Computed values

the reaction AlH(N(CH3)3)* → AlH* + N(CH3)3* on Al-terminated NiAl(100) | optB88-vdW//rev-vdW-DF2 (remark: the same calculation in rev-vdW-DF2 missed its lab check; only an estimate, as no saddle converged) | barrier height from the adsorbed reactant to the transition state 0.85 eV
reaction Ir(Cp)* → Ir* + (Cp)* on Ir(111) precovered with 3.9 N per nm², 1.03 nm² of surface per periodic cell | rev-vdW-DF2 (remark: this method missed its lab check on clean surfaces' barriers; DFT didn't follow the whole path) | barrier height from the adsorbed reactant to the transition state 1.66 eV | reverse activation barrier from the separately adsorbed products 0.42 eV | ΔEa,app (covered − clean), with gas-phase reference states 0.62 eV
reaction TiCpCl3* → TiCpCl2* + Cl* on Si-terminated C54-TiSi2(111) precovered with 3.3 (Cp) per nm², 1.82 nm² of surface per periodic cell | rev-vdW-DF2 (remark: this method missed its lab check on clean surfaces' barriers; only an estimate, as no saddle converged) | barrier height from the adsorbed reactant to the transition state 1.17 eV | ETS − E(gas-phase reactant) 0.53 eV
conversion of surface-bound H2O to surface-bound OH and one H adatom on Rh(111) with acac preadsorbed at an areal density of 1.9 nm⁻², 1.57 nm² cell, acac: acetylacetonate | r2SCAN+rVV10//rev-vdW-DF2 (remark: the same calculation in rev-vdW-DF2 missed its lab check on clean surfaces' barriers; the slab's lower magnetic state isn't used) | barrier height from the adsorbed reactant to the transition state 1.08 eV | reverse activation barrier from the separately adsorbed products 0.92 eV
reaction SiH3N(CH3)2* → N(CH3)2* + SiH3* on Ru/Si-terminated CsCl-type RuSi(110) precovered with 2.1 tmm per nm², 0.97 nm² cell, tmm: trimethylenemethane | RPBE//rev-vdW-DF2 (remark: an adsorbed state may be short-lived; it may split as it lands; the layer rearranges into a higher form than its reference, and a lower one may exist; only an estimate, as no saddle converged) | barrier height from the adsorbed reactant to the transition state 2.06 eV
SiH2Br2* scission to SiHBr2* + H* on Si-terminated ZrSi2 (021) (axis convention c < a < b) | rev-vdW-DF2 (remark: this method missed its lab check) | barrier height from the adsorbed reactant to the transition state 0.10 eV | ETS − E(gas-phase reactant) -0.44 eV
reaction chd* → cyclo[CH2CHCHCHCHCH]* + H* on Ru(0001) precovered with 11.8 H per nm², 1.02 nm² cell, chd: 1,3-cyclohexadiene | rev-vdW-DF2 (remark: this method missed its lab check on clean surfaces' barriers) | barrier height from the adsorbed reactant to the transition state 0.27 eV | ΔEa,app (covered − clean), with gas-phase reference states 0.98 eV
elementary step SiFCH3* → CH3* + SiF* on CoSi2(110) with mixed Co/Si termination | optB88-vdW//rev-vdW-DF2 (remark: the same calculation in rev-vdW-DF2 missed its lab check) | barrier height from the adsorbed reactant to the transition state 1.02 eV
decomposition of surface-bound CH3OH to surface-bound CH3O and H on Mo(110) with 7.1 coadsorbed CO per nm², 1.12 nm² of surface per periodic cell | optB88-vdW//rev-vdW-DF2 (remark: the same calculation in rev-vdW-DF2 missed its lab check on clean surfaces' barriers; the barrier may be too high, as the path starts above the reactants' lowest state) | barrier height from the adsorbed reactant to the transition state 0.56 eV | reverse activation barrier from the separately adsorbed products 1.64 eV | ΔEa,app (covered − clean), with gas-phase reference states -0.15 eV
dissociation of adsorbed Al(CH3)2Cl into adsorbed Al(CH3)2 and Cl on Al/Rh-terminated RhAl(110) with 11.9 preadsorbed F atoms per nm², 1.01 nm² of surface per periodic cell | rev-vdW-DF2 (remark: this method missed its lab check on clean surfaces' barriers; the surface itself rearranges; the layer rearranges into a higher form than its reference, and a lower one may exist; an adsorbed state may be short-lived; it may split as it lands; the layer has a lower arrangement that the search missed; may include a further rebuilding of the surface) | barrier height from the adsorbed reactant to the transition state 0.18 eV
the reaction Mo(NH2)(CO)4* → Mo(NH)(CO)4* + H* on Mo/N-terminated β-Mo2N(001) | rev-vdW-DF2 (remark: this method missed its lab check; a ligand is bound by another atom than usual; the barrier may be far too high, as the path may not begin at the reactant's lowest pose) | barrier height from the adsorbed reactant to the transition state 1.52 eV
the reaction CH3CH(CH3)CH(CH3)CH3* → CH3CH(CH3)C(CH3)CH3* + H* on Al/Ru-terminated RuAl(110) | rev-vdW-DF2 (remark: this method missed its lab check) | barrier height from the adsorbed reactant to the transition state 0.97 eV | ETS − E(gas-phase reactant) 0.19 eV
surface reaction CH3CHC(ads) → CH2CHC(ads) + H(ads) on ScSi(010) with mixed Sc/Si termination (c < a < b) | r2SCAN+rVV10//rev-vdW-DF2 (remark: the same calculation in rev-vdW-DF2 missed its lab check) | barrier height from the adsorbed reactant to the transition state 0.94 eV
elementary step cyclo[C(CHCH3)CHCHCHCH]* → cyclo[C(CHCH2)CHCHCHCH]* + H* on NiSi(010) with mixed Ni/Si termination (lattice setting b < a < c) | rev-vdW-DF2 (remark: this method missed its lab check) | barrier height from the adsorbed reactant to the transition state 1.36 eV | ETS − E(gas-phase reactant) -1.77 eV
the reaction AlClF2* → AlClF* + F* on Al-terminated Ni2Al3(10-11) | optB88-vdW//rev-vdW-DF2 (remark: the same calculation in rev-vdW-DF2 missed its lab check) | barrier height from the adsorbed reactant to the transition state 0.55 eV | ETS − E(gas-phase reactant) -2.14 eV
I transfer to the surface (SiH2I2* → SiH2I* + I*) on the Si-terminated (112) slab of tetragonal WSi2 with a preadsorbed Br layer of 6.4 atoms nm⁻², 1.24 nm² of surface per periodic cell | optB88-vdW//rev-vdW-DF2 (remark: the same calculation in rev-vdW-DF2 missed its lab check on clean surfaces' barriers; the surface itself rearranges; the layer has a lower arrangement that the search missed; the layer rearranges into a higher form than its reference, and a lower one may exist) | barrier height from the adsorbed reactant to the transition state 1.91 eV